Computed values

C<sub>6</sub>N<sub>3</sub>S<sub>2</sub>F<sub>8</sub> in P-1, triclinic by r²SCAN+rVV10 shifted to the HSE06 gap → refractive index at 589 nm in a direction 39° from the b axis 0.00, refractive index n for 589 nm light polarised at 17° to the c axis 1.86, RI at 589 nm (vibration direction 24° from a) 2.05
Zr<sub>4</sub>SiSb<sub>7</sub> in Pm, monoclinic by r2SCAN meta-GGA → density of states at the Fermi level with spin-orbit coupling 0.25 per eV per atom
Ti<sub>6</sub>CoGa<sub>2</sub> in P-62m, hexagonal by r2SCAN meta-GGA → DOS at the Fermi level 1.06 per eV per atom
Pd<sub>3</sub>Pt<sub>4</sub>Cu in C2/m, monoclinic by r2SCAN meta-GGA → 4d orbital population per Pd atom (occupied states) 9.2, mean energy of the filled palladium 4d states measured from the Fermi level -2.86 eV, 5d orbital population per Pt atom (occupied states) 9.0, mean energy of the filled platinum 5d states measured from the Fermi level -3.16 eV, 3d orbital population per Cu atom (occupied states) 9.7, mean energy of the filled copper 3d states measured from the Fermi level -2.18 eV
La<sub>2</sub>RuIr<sub>3</sub>Sb<sub>4</sub> in P-4m2, tetragonal, 121Sb Mössbauer resonance by r2SCAN meta-GGA → mean isomer shift δ with respect to InSb 2.28 mm/s
Ti<sub>3</sub>Ni<sub>4</sub>Zn<sub>2</sub> in P-3m1, trigonal by r2SCAN meta-GGA → main component V<sub>zz</sub> of the EFG tensor at Zn -1.08 ×10²¹ V/m², EFG asymmetry parameter η at the Zn site 0.00, absolute value of eQV_zz/h at the zinc nucleus 3.17 MHz, frequency of the uppermost Zn NQR line 0.951 MHz
Sr<sub>3</sub>Mg<sub>4</sub>In<sub>4</sub> in Immm, orthorhombic by r2SCAN meta-GGA → unscreened free-carrier plasma energy ħω_p 3.41 eV, lowest of the three principal unscreened plasma energies 2.93 eV, lowest plasmon frequency 10.93 eV, solar absorptivity of the opaque material 40 %, fraction of daylight transmitted by a 10-nm-thick film 18 %, hyperbolic bandwidth 0.00 eV
V<sub>4</sub>O<sub>5</sub>F<sub>7</sub> in P1, triclinic by r²SCAN+U → splitting between the top valence band and the next same-spin band 0.02 eV
LaNi<sub>2</sub>Sn<sub>2</sub> in P4/nmm, tetragonal by r2SCAN meta-GGA → C<sub>abs</sub>/V of a small sphere in water (400–700 nm) 19 μm²/μm³, C<sub>abs</sub>/V of a small sphere in water (700–1350 nm) 8.4 μm²/μm³
Ca<sub>3</sub>Pt<sub>7</sub>Al<sub>2</sub> in R-3m, rhombohedral by r2SCAN meta-GGA → unscreened free-carrier plasma energy ħω_p 3.09 eV, lowest of the three principal unscreened plasma energies 2.90 eV, −Re(ε)/Im(ε) at a wavelength of 633 nm 0.17, solar absorptivity of the opaque material 37 %, fraction of daylight transmitted by a 10-nm-thick film 24 %, hyperbolic bandwidth 0.00 eV
Ni<sub>9</sub>AlSn<sub>2</sub> in P4/mmm, tetragonal by r2SCAN meta-GGA → 5p orbital population per Sn atom (occupied states) 2.9, mean energy of the filled tin 5p states measured from the Fermi level -4.57 eV
BaLa<sub>2</sub>F<sub>8</sub> in P4/mmm, tetragonal by HSE06 hybrid DFT → computed smallest valence-to-conduction band separation at the same k-point 8.81 eV, computed band gap in the presence of spin-orbit coupling 8.79 eV
YPt<sub>2</sub>Cu<sub>2</sub> in I4/mmm, tetragonal by r2SCAN meta-GGA → perceptual lightness L* 77, CIE 1976 a* coordinate 3, CIELAB yellow-blue coordinate b* 2, CIELAB chroma 4
Pt5Se4 in P21/c by r2SCAN meta-GGA → perceptual lightness L* 78, CIE 1976 a* coordinate -2, CIELAB yellow-blue coordinate b* 7, CIELAB chroma 7
FrNiO<sub>2</sub> in C2/m, monoclinic by r²SCAN+U → CBM effective mass 13.00 m₀
C2H2ClN3 in Pca21 by r²SCAN+rVV10 → Bader volume averaged over C sites 7.3 Å³, Bader volume averaged over H sites 3.9 Å³, Bader volume averaged over N sites 14.3 Å³, Bader volume averaged over Cl sites 28.0 Å³